pristine monoclinic HfO2(-111), C atom (bonded to 2 H and 2 C) of intact adsorbed EtCOOH, adsorbed at an areal density of 0.76/nm²; r2SCAN ΔSCF on r2SCAN+rVV10 geometries (remark: not checked against measurements; at best metastable, as a reacted form is lower; a bond of the surface opens); core-level C 1s binding-energy shift (relative to C bonded to 2 H and 2 C in gaseous EtCOOH) -1.38 eV; initial-state part of the C 1s shift (relative to C bonded to 2 H and 2 C in gaseous EtCOOH) -0.18 eV; final-state (screening) part of the C 1s shift (relative to C bonded to 2 H and 2 C in gaseous EtCOOH) -1.20 eV
Si(100)-(2×1), with one NH2 and one H on each dimer, and every NH2 on the same side of the row, C atom (bonded to 3 H and Al; one of 2 alike) of intact adsorbed AlMe2(OiPr), coverage 0.85 per nm²; PBEsol ΔSCF on r2SCAN+rVV10 geometries (remark: not checked against measurements); C 1s XPS chemical shift vs. gas-phase DMAI (its C bonded to 3 H and Al) -2.25 eV
hydroxylated wurtzite ZnO(0001) (5.6 bridging OH/nm²), C atom (in C6H16NSi; bonded to H, N and 2 C; one of 2 alike) of reacted SiH3(NiPr2) (split into C6H16NSi (on O) and H (on Zn)), adsorbed at an areal density of 0.92/nm²; PBEsol ΔSCF on r2SCAN+rVV10 geometries (remark: not checked against measurements; the slab has an unscreened polarization field; other products may be lower); core-level C 1s binding-energy shift (relative to C bonded to H, N and 2 C in gaseous SiH3(NiPr2)) -1.94 eV
α-cristobalite SiO2(101) with 4.9 single silanols per nm², C atom (bonded to 3 C and Al; one of 3 alike) of intact adsorbed Al(tBu)3, coverage 0.61 per nm²; HSE06 ΔSCF on r2SCAN+rVV10 geometries (remark: not checked against measurements); core-level C 1s binding-energy shift (relative to C bonded to 3 C and Al in gaseous Al(tBu)3) -0.82 eV